Formula, Space group, Case, Functional, Remark, Result
zincblende silicon carbide, -, silicon-site yttrium (YSi), G0W0 from r2SCAN + r2SCAN relaxation energies, less sure for a partly filled d or f shell; not converged with the cell's size; not checked against measurements, transition level above valence band (0/-1) 1.12 eV
(2×1)-reconstructed Si(100) carrying one H on every dimer atom and 1.7 adsorbed HCl/nm², -, 1.18 nm² cell, r2SCAN+rVV10, "a rebuilt layer, which a real surface needn't reach", number of broken back bonds in the cell 2
B in place of one Al atom in the top plane of the Al-terminated θ-CuAl2(001) surface, -, B relaxes off the site, rev-vdW-DF2, -, height of B above the clean surface's top atoms -0.83 Å; displacement of B from the lattice site 0.88 Å; distance from B to the nearest Al 2.16 Å; distance from B to the nearest Cu 2.26 Å; Bader charge of B -1.88 e; largest displacement of a host atom 0.30 Å
amorphous InGaZnO4 of low density (5.53 g/cm³), -, "Zn atom (bonded to 4 O at 1.94 to 2.14 Å), defect-free, quenched sample 5", HSE06 on r2SCAN geometries, such values missed their lab check; a learned potential made the glass, quadrupole coupling C_Q of ⁶⁷Zn -20.0 MHz
RuO4 on O-precovered Ru(10-15) (8.9 O/nm²), -, 1.35 nm² cell, r2SCAN+rVV10//rev-vdW-DF2, "the same calculation in rev-vdW-DF2 missed its lab check on clean surfaces; the layer rearranges into a higher form than its reference, and a lower one may exist; the search may have missed a lower arrangement of the layer", adsorption energy (negative if bound) -4.45 eV
oxygen vacancy (V_O) in the vicinity of the HfO2/Si(001) interface, -, "0.3 Å into the amorphous HfO2 from interface 1, the upper (001) face of Si against HfO2, at a site bonded to 1 Hf + 2 Si", HISS, one site in one model; one charge is only metastable; the defect moves or rebonds away from this site; a nearby site is lower; a lower structure may be missing; the same calculation in HSE06 missed its lab check, transition level above valence band of Si (+2/0) -0.05 eV
t-Hf0.5Zr0.5O2:Ba (P42/nmc) with 3.12% Ba on the cation sublattice and 1.56% charge-compensating V_O on the O sublattice, -, "clamped to the polar phase's (111) plane at -2% biaxial strain, in its own lowest orientation, one quasi-random Zr16Hf15BaO63 cell", DFT-LDA, "not checked against measurements; the tetragonal cell is distorted, and is tetragonal only on average", calculated band gap (counting any defect levels) 4.0 eV
"amorphous multicomponent oxide with In, Ga and Zn cations in a mole ratio of 2:1:1", -, "O atom (bonded to 1 In, 1 Ga and 1 Zn at 1.82 to 2.04 Å), defect-free, quenched sample 7", r2SCAN with semicore states, such values missed their lab check; a learned potential made the glass, quadrupole coupling C_Q of ¹⁷O 4.64 MHz
"aqueous conversion of [Cu(C2H7NO)(H2O)4]²⁺ (octahedral, doublet, ligand bound by 1 alcohol OH and 1 amine N, protonated at coordinated alcohol O) to [Cu(C2H7NO)(H2O)5]²⁺ (octahedral, doublet, ligand bound by 1 amine N, protonated at alcohol O)", -, "balanced by liquid water; ligand, in any protonation state: ethanolamine", ωB97M-V/SMD//B3LYP-D4 with no outer waters, not checked against measurements, standard Gibbs energy change at 25 °C 21.4 kJ/mol
O_C substitutional defect in the TaC(001)/m-HfO2(001)/TaC(001) heterostructure, -, "4.4 Å inside the electrode from interface 1, at a site bonded to 6 Ta, 7.5×10¹³ per cm²", LAK, one site in one model, Bader charge of the O atom -1.47 e
(101)-oriented α-cristobalite SiO2 with a single-silanol surface concentration of 4.9 × 10¹⁴ cm⁻², -, "Cl atom (in CHCl2HfO2; bonded to Hf; one of 2 alike) of the adsorbed product of the step O-HfCl3* + HCOOH → O-HfCl2(O2CH)* + HCl (earlier: HfCl4 binds at O-H and loses Cl as HCl), coverage 0.61 per nm²", r2SCAN ΔSCF on r2SCAN+rVV10 geometries, not checked against measurements; the product may have lower forms, core-level Cl 2p3/2 binding-energy shift (relative to Cl bonded to Hf in gaseous HfCl4) -1.34 eV; initial-state part of the Cl 2p3/2 shift (relative to Cl bonded to Hf in gaseous HfCl4) -0.78 eV; final-state (screening) part of the Cl 2p3/2 shift (relative to Cl bonded to Hf in gaseous HfCl4) -0.56 eV
gaseous MoO2(acac)2, -, "10 Pa in 100 Pa of N2, acac: acetylacetonate", unimolecular rate theory on CCSD(T)//PBE0-D3(BJ), the same calculation in ωB97M-V missed its lab check on main-group rates, log10 of the total one-step unimolecular decomposition rate in s⁻¹ (100 °C) -13.4; log10 of the total one-step unimolecular decomposition rate in s⁻¹ (200 °C) -8.0; log10 of the total one-step unimolecular decomposition rate in s⁻¹ (300 °C) -4.4; log10 of the total one-step unimolecular decomposition rate in s⁻¹ (400 °C) -1.9; temperature at which the total one-step unimolecular decomposition rate reaches 0.01 s⁻¹ 395 °C
the gas-phase dissociative electron attachment e⁻ + CCl2BrI → CCl2I⁻ + Br, -, -, B2GP-PLYP-D3(BJ)//ωB97X-D3(BJ), not checked against measurements, thermochemical threshold energy at 0 K 0.09 eV
CoSi2, Fm-3m, "free-standing 0.75 nm thick (110) film, 4 atomic layers, with 5 F atoms/nm² adsorbed in an ordered layer on the top face", RPBE on rescaled r2SCAN geometries, this method missed its lab check on elements' work functions, work function (mean of the top and bottom faces) 5.15 eV
bare W(110), -, "surface W atom (bonded to H and 10 W, and to 2 B of the adsorbate; 0.1 Å above the adsorbate-free surface's top heavy atom) beside reacted B2H6 (split into BH3 (on W), BH2 (on W) and H (on W)), coverage 0.88 per nm²", PBEsol ΔSCF on r2SCAN+rVV10 geometries, "its lab check passed, but had no case like this; other products may be lower", "core-level W 4f7/2 binding energy (from the Fermi level, calibrated to one measured line) 31.36 eV; core-level W 4f7/2 binding-energy shift (relative to the substrate's own line) -0.03 eV"
"amorphous SiOC (9 at.% C, no H, modeled as Si42C10O64)", -, "reaction Si-C + HF → Si-F + H-C of one molecule with one Si-C bond, at one 1.89 Å bond picked as typical, with the attacked Si bonded to 3 O and 1 C, and the leaving C to 4 Si at angles of 107°, 114° and 117° to the bond", PBE0-D3(BJ) on r2SCAN+rVV10 geometries, the same calculation in r2SCAN+rVV10 missed its lab check on reaction energies; the glass is a bond-switching model, "reaction energy (from the free gas and the empty glass, negative if favourable) 0.45 eV"
wet-etch reaction in which aqueous F⁻ breaks the Si-Si bond of silicon modeled as a Si(OH)F2-SiH3 cluster, -, "3 further explicit waters, etchant at 1 mol/L, associative path", PBE0-D3(BJ)/SMD//B3LYP-D4, this method missed its lab check, "Gibbs energy barrier at 25 °C (largest rise from the reactants or any minimum reached first) 71.0 kJ/mol; log10 of the Eyring rate per bond in s⁻¹ (25 °C, 1 mol/L of etchant) 0.3"
Si27C18O45H54 model of organosilicate glass (SiCOH) with a methyl-to-silicon ratio of 2:3, -, "reaction Si-O + NH3 → Si-NH2 + H-O of one molecule with one Si-O bond, at one 1.61 Å bond picked as typical, with the attacked Si bonded to 4 O, and the leaving O to 2 Si at an angle of 139° to the bond", rev-vdW-DF2 on r2SCAN+rVV10 geometries, the same calculation in r2SCAN+rVV10 missed its lab check on reaction energies; the glass is a bond-switching model, "reaction energy (from the free gas and the empty glass, negative if favourable) 0.75 eV"
amorphous ternary oxide containing indium and gallium in a mole ratio of 3 to 1, -, "O atom (bonded to 2 In and 1 Ga; 3.28 Å from the defect) at an O vacancy (charge +2; the missing O was bonded to 1 In and 2 Ga; nearest metals Ga at 2.1 Å, In at 2.3 Å, Ga at 2.8 Å, In at 3.4 Å and Ga at 3.4 Å)", HSE06 on r2SCAN geometries, such values missed their lab check; a learned potential made the glass; includes a lasting rearrangement of the glass, quadrupole coupling C_Q of ¹⁷O 6.05 MHz
bare Co(0001), -, "tetrakis(dimethylamido)molybdenum adsorbed, 0.84 nm² cell", transition-state theory on r2SCAN+rVV10, crowded by its periodic images, Arrhenius activation energy of molecular desorption (250 °C) 2.84 eV; log10 of the prefactor of molecular desorption in s⁻¹ (250 °C) 22.5; log10 of the rate constant of molecular desorption in s⁻¹ (150 °C) -11.4; log10 of the rate constant of molecular desorption in s⁻¹ (250 °C) -4.9; log10 of the rate constant of molecular desorption in s⁻¹ (350 °C) -0.5; log10 of the rate constant of molecular desorption in s⁻¹ (450 °C) 2.6
amorphous ternary oxide containing indium and zinc in a mole ratio of 1 to 1, -, "In atom (bonded to 6 O at 2.14 to 2.32 Å), defect-free, quenched sample 3", LAK on r2SCAN geometries, "such values missed their lab check, which had only other elements; a learned potential made the glass", quadrupole coupling C_Q of ¹¹⁵In -101 MHz
"bare NiSi(010), in the setting Pnma, whose b is the shortest axis", -, "C atom (in CH3In; bonded to 3 H and In) of reacted InMe3 (split into CH3In (on Ni and Si) and 2 × CH3 (on Si)), coverage 0.89 per nm²", r2SCAN on r2SCAN+rVV10 geometries, "the thin slab distorts; the surface is metastable, as it has a lower form; other products may be lower", "Bader charge of C (ground state) -0.39 e; Bader charge of C (with the core hole, counting its charge) -1.16 e; adsorbate's gain of Bader electrons with the core hole (which overstates the charge transfer) 0.79"
elementary step CH3* + * → CH2* + H* on Cu(111), -, -, RPBE//rev-vdW-DF2, -, activation barrier from the adsorbed reactant 1.47 eV
zinc-blende AlAs, F-43m, "vacancy of Al next to a vacancy of As, in its lowest form at each charge", r2SCAN meta-GGA, not checked against measurements, "relaxation volume (charge 0) 0.2 Å³; slope of the formation energy with tensile biaxial strain in the (001) plane (charge 0) -1 meV/%; slope of the formation energy with tensile strain under uniaxial stress along [110] (charge 0, minimum over orientations) -17 meV/%; slope of the formation energy with tensile strain under uniaxial stress along [110] (charge 0, maximum over orientations) 16 meV/%"